Within PBEsol, wz-GaN with a cation-site Sc concentration of 8.33% ((0001) film, biaxial strain ε = -2%, one Ga₄₄Sc₄N₄₈ quasirandom cell, no domain walls) (remark: not checked against measurements) is found to have an e33 piezoelectric coefficient of 0.62 C/m2, an e31 piezoelectric coefficient of -0.61 C/m2, an e15 piezoelectric coefficient of -0.40 C/m2 and an e31,eff of a substrate-clamped thin film of -0.80 C/m2.
Within PBEsol, wz-GaN with a cation-site B concentration of 8.33% ((0001) film, biaxial strain ε = -1%, one Ga₄₄B₄N₄₈ quasirandom cell, no domain walls) (remark: not checked against measurements) is found to have an e33 piezoelectric coefficient of 0.47 C/m2, an e31 piezoelectric coefficient of -0.50 C/m2, an e15 piezoelectric coefficient of -0.32 C/m2 and an e31,eff of a substrate-clamped thin film of -0.61 C/m2.
(Mg, Ti)-codoped w-AlN with Mg on 12.5% and Ti on 12.5% of cation sites (unstressed single-domain crystal, disorder represented by a single Al₃₆Mg₆Ti₆N₄₈ quasirandom cell) was studied in HSE06 (remark: not checked against measurements), where its e33 piezoelectric coefficient equals 1.93 C/m2, its e31 piezoelectric coefficient equals -0.59 C/m2, its e15 piezoelectric coefficient equals -0.23 C/m2 and its e31,eff of a substrate-clamped thin film equals -1.44 C/m2.
Hf₀.₅Zr₀.₅O₂:Er (Pca2₁, 6.25% cation-site substitution, 1.56% of O sites vacant for charge balance) (single-domain (111) epitaxial film at -2% in-plane biaxial strain, single Hf₁₅Zr₁₅Er₂O₆₃ SQS, 1 ∥ long axis, 3 ∥ polarization defined relative to the fluorite phase) was studied in r2SCAN (remark: not checked against measurements), where its e33 piezoelectric coefficient equals -1.53 C/m2, its e31 piezoelectric coefficient equals -0.98 C/m2, its e32 piezoelectric coefficient equals -1.60 C/m2, its e15 piezoelectric coefficient equals -0.11 C/m2 and its e24 piezoelectric coefficient equals 0.74 C/m2.
ferroelectric ZrO₂ (space group Pca2_1) doped with yttrium at 12.5% of the cation sites in clusters of neighboring atoms and compensated by vacancies at 3.12% of the oxygen sites (zero external stress, Zr₂₈Y₄O₆₂ periodic cell, one domain, index 1 for the long axis and 3 for the polar axis, pointing along P relative to fluorite) was studied in HSE06 (remark: not checked against measurements; the polar phase is strongly distorted), where its e33 piezoelectric coefficient equals 0.00 C/m2, its e31 piezoelectric coefficient equals -0.68 C/m2, its e32 piezoelectric coefficient equals -0.97 C/m2, its e15 piezoelectric coefficient equals 0.09 C/m2 and its e24 piezoelectric coefficient equals 0.80 C/m2.
Within LDA, wz-GaN with a cation-site B concentration of 4.17% ((0001) film, biaxial strain ε = +3%, one Ga₄₆B₂N₄₈ quasirandom cell, no domain walls) (remark: not checked against measurements) is found to have an e33 piezoelectric coefficient of 1.15 C/m2, an e31 piezoelectric coefficient of -0.17 C/m2, an e15 piezoelectric coefficient of -0.13 C/m2 and an e31,eff of a substrate-clamped thin film of -0.45 C/m2.
Within r2SCAN, ZrO₂:Ca (Pca2₁, 3.12% cation-site substitution, 1.56% of O sites vacant for charge balance) (single-domain (001) epitaxial film at -3% in-plane biaxial strain, single Zr₃₁CaO₆₃ SQS, 1 ∥ long axis, 3 ∥ polarization defined relative to the fluorite phase) (remark: not checked against measurements; functionals disagree widely) is found to have an e33 piezoelectric coefficient of -0.25 C/m2.
Within r2SCAN+rVV10, O-deficient orthorhombic Pca2_1 Hf₀.₅Zr₀.₅O₂ with uncompensated vacancies on 1.56% of the O sites (single-domain (111) epitaxial film at +2% in-plane biaxial strain, single Hf₁₆Zr₁₆O₆₃ SQS, 1 ∥ long axis, 3 ∥ polarization defined relative to the fluorite phase) (remark: not checked against measurements) is found to have an e33 piezoelectric coefficient of -1.61 C/m2, an e31 piezoelectric coefficient of -2.32 C/m2, an e32 piezoelectric coefficient of -1.79 C/m2, an e15 piezoelectric coefficient of -0.36 C/m2 and an e24 piezoelectric coefficient of 0.69 C/m2.
Pca2₁ Hf₀.₅Zr₀.₅O₂ with 3.12% Si on the cation sites (stress-free, one Zr₁₆Hf₁₅SiO₆₄ SQS, monodomain, 1 = long axis, 3 = polarization direction with fluorite as the nonpolar reference) was studied in HSE06 (remark: not checked against measurements), where its e33 piezoelectric coefficient equals -1.11 C/m2, its e31 piezoelectric coefficient equals -1.92 C/m2, its e32 piezoelectric coefficient equals -1.54 C/m2, its e15 piezoelectric coefficient equals -0.26 C/m2 and its e24 piezoelectric coefficient equals 0.65 C/m2.
wz-AlN with a cation-site In concentration of 33.3% ((0001) film, biaxial strain ε = +3%, one Al₃₂In₁₆N₄₈ quasirandom cell, no domain walls) was studied in r2SCAN (remark: not checked against measurements), where its e33 piezoelectric coefficient equals 1.81 C/m2, its e31 piezoelectric coefficient equals -0.39 C/m2, its e15 piezoelectric coefficient equals -0.19 C/m2 and its e31,eff of a substrate-clamped thin film equals -1.05 C/m2.
Within LDA, ZrO₂:Gd (Pca2₁, 6.25% cation-site substitution, 1.56% of O sites vacant for charge balance) (single-domain (111) epitaxial film at +2% in-plane biaxial strain, single Zr₃₀Gd₂O₆₃ SQS, 1 ∥ long axis, 3 ∥ polarization defined relative to the fluorite phase) (remark: not checked against measurements; functionals disagree widely) is found to have an e33 piezoelectric coefficient of -0.23 C/m2.
polar orthorhombic (Pca21) Hf0.5Zr0.5O2 with La on 6.25% of the cation sites and F on 3.12% of the anion sites (stress-free, one quasi-random Hf15Zr15La2O62F2 cell, single domain, axis 1 the long one and 3 along the polarization as counted from fluorite) was studied in r2SCAN (remark: not checked against measurements), where its e33 piezoelectric coefficient equals -1.41 C/m2, its e31 piezoelectric coefficient equals -2.01 C/m2, its e32 piezoelectric coefficient equals -1.51 C/m2, its e15 piezoelectric coefficient equals -0.33 C/m2 and its e24 piezoelectric coefficient equals 0.71 C/m2.